First-principles data

According to HSE06 on r2SCAN geometries, C-site N at an a-type TED in hexagonal SiC (P63mc) (4H polytype, Burgers vector 1/3⟨11-20⟩, line along [0001], glide plane (1-100), lowest core structure found, one defect per 10.1 Å of line) (remark: the same calculation in r2SCAN missed its lab check in Si; may not be converged with the cell's size; a better reconstructed core would probably bind less) has an E_b to the dislocation (E_b > 0 attractive), E_F at midgap, q_core = -1, q_bulk = +1 of 2.05 eV and an E_b to the dislocation (q = +1, E_b > 0 attractive) of 1.61 eV.

According to ωB97M-V//ωB97X-D3(BJ), the homogeneous gas reaction WOCl4 + SiCl2 → WO(SiCl3)Cl3 (bond insertion) (remark: this method missed its lab check on transition metals' reaction enthalpies) has a ΔH_r(T = 298 K) of -159.8 kJ mol⁻¹, a reaction Gibbs energy Δ_rG at 100 °C and 1 bar of -95.9 kJ mol⁻¹, a reaction Gibbs energy Δ_rG at 200 °C and 1 bar of -77.9 kJ mol⁻¹, a reaction Gibbs energy Δ_rG at 300 °C and 1 bar of -60.0 kJ mol⁻¹ and a reaction Gibbs energy Δ_rG at 400 °C and 1 bar of -42.2 kJ mol⁻¹.